DFT results

formula  space group  case  method  remark  formation enthalpy [eV]
Ca2BiTaO6  R-3  neutral O interstitial, 30-atom cell, from the pure elements  GAM  doubtful: it includes the strain energy of another functional's geometry  0.67
MnTa3  #223  neutral Vac_Mn defect, supercell size: 32 atoms, chemical potential limit: Mn-rich  GGA-PBEsol  -  3.48
ordered Sn0.1875Si0.8125  #8  neutral Sn_Si defect (site 3 of 13), supercell size: 48 atoms, chemical potential limit: Sn-rich  HSE  doubtful: it includes the strain energy of another functional's geometry  0.23
NbTi3Zr2N6  #25  neutral Vac_N defect (site 4 of 6), 48-atom supercell, referenced to the pure elements  SevenNet-l3i5 (machine-learned potential)  -  2.67
Al5NiRu5Nb  #119  neutral Vac_Al defect (site 2 of 3), 24-atom supercell, referenced to the pure elements  MS0  doubtful: it includes the strain energy of another functional's geometry  4.50
In2Ga2PSb3  Amm2  neutral Sb-on-P antisite, 32-atom cell, from the pure elements  HSE  doubtful: it includes the strain energy of another functional's geometry  -0.09
Pt5SiBi  P4/mmm  neutral Pt-on-Bi antisite, 28-atom cell, from the pure elements  HSE  doubtful: it includes the strain energy of another functional's geometry  0.47
La8Ge5Sb  #82  neutral Vac_La defect (3-fold site), 28-atom supercell, referenced to the pure elements  r²SCAN  -  2.85
InB5P3As3  #8  neutral Vac_B defect (site 2 of 5), 36-atom supercell, referenced to the pure elements  GGA-PBEsol  -  -0.10
Au2CuSn3  P312  neutral Cu vacancy, 36-atom cell, from the pure elements  vdW-DF  doubtful: it includes the strain energy of another functional's geometry  -0.11
HfZrC2  P-3m1  neutral C vacancy (next to 6 Zr), 36-atom cell, from the pure elements  GGA-PBEsol  -  0.90
Mn2LaSr2O7  #107  neutral Vac_O defect (site 4 of 5), 48-atom supercell, referenced to the pure elements  r²SCAN  -  3.59
SnHgCu2S2Se2  #5  neutral Vac_Hg defect, 32-atom supercell, referenced to the pure elements  r²SCAN  -  1.06
Ga4YLa3  #123  neutral Vac_Y defect, 32-atom supercell, referenced to the pure elements  r²SCAN  -  2.35
HfTeH2  #160  neutral Vac_H defect (site 1 of 2), 64-atom supercell, referenced to the pure elements  GGA-PBEsol  -  0.38
CuI  -  neutral I_Cu defect in a sheet, supercell size: 36 atoms, chemical potential limit: I-rich  PET-OMat-S (machine-learned potential)  doubtful: a label or description may not fit the structure that was computed  -0.28
In2Pd4CaSr  #187  neutral Ca_Sr defect, 32-atom supercell, referenced to the pure elements  HSE  doubtful: it includes the strain energy of another functional's geometry  -0.05
Sn5Ge4Si3  Cm  neutral Si vacancy (next to 3 Ge and 1 Si), 36-atom cell, from the pure elements  r²SCAN+SOC  doubtful: it includes the strain energy of another functional's geometry  0.27
Cu2AgAu  #47  neutral Cu_Ag defect, 32-atom supercell, referenced to the pure elements  DFT-LDA  doubtful: it includes the strain energy of another functional's geometry  0.31
V5Se2S2  C2/m  neutral V vacancy (next to 2 S, 2 Se and 8 V), 27-atom cell, from the pure elements  r²SCAN+rVV10+SOC  doubtful: it includes the strain energy of another functional's geometry  1.83
CsPS3  #71  neutral Vac_S defect (4-fold site), 40-atom supercell, referenced to the pure elements  r²SCAN  -  1.00
MnCrMg6O8  #123  neutral Vac_O defect (next to 4 Mg and 2 Mn), 32-atom supercell, referenced to the pure elements  GGA-PBEsol  -  5.53
Rh4PtGa5  P4/mmm  neutral Pt vacancy, 40-atom cell, from the pure elements  SOGGA  doubtful: it includes the strain energy of another functional's geometry  1.21
Al3Pd4Ti  #166  neutral Al_Ti defect, 32-atom supercell, referenced to the pure elements  r²SCAN  -  -0.41
TaSSe  -  neutral Vac_S defect in a sheet, 36-atom supercell, referenced to the pure elements  optB88-vdW  doubtful: it includes the strain energy of another functional's geometry  2.51
Sn6InCuAu4  #1  neutral Vac_Sn defect (next to 3 Au and 1 Cu), 24-atom supercell, referenced to the pure elements  optB88-vdW  doubtful: it includes the strain energy of another functional's geometry  -0.06
Ga2In4Te3Se3  #156  neutral Vac_Se defect (site 1 of 3), 36-atom supercell, referenced to the pure elements  HSE06+D3(BJ)  doubtful: it includes the strain energy of another functional's geometry  3.12
Ga6PAs5  #5  neutral Cu_i defect, 36-atom supercell, referenced to the pure elements  r²SCAN+D3(BJ)  doubtful: it includes the strain energy of another functional's geometry  2.38
ordered Ta0.5Nb2.5Ir  #115  neutral Ir_Ta defect, 32-atom supercell, referenced to the pure elements  optB88-vdW  doubtful: it includes the strain energy of another functional's geometry  0.03
SnGe4S2Te3  Cm  neutral Te vacancy (site 3 of 3), 30-atom cell, from the pure elements  MS0  doubtful: it includes the strain energy of another functional's geometry  1.97
TiTa2VC3  R3m  neutral Ta interstitial, 28-atom cell, from the pure elements  GGA-PBEsol  -  5.15
BaCu2Si  R-3m  neutral Cu vacancy, 32-atom cell, from the pure elements  r²SCAN+SOC  doubtful: it includes the strain energy of another functional's geometry  0.59